Crystal	Symmetry	Functional	Volume [Å³ per atom]
tetragonal InMgO2	I4/mmm	r²SCAN	14
orthorhombic CoFe4B3	Cmcm	r²SCAN	9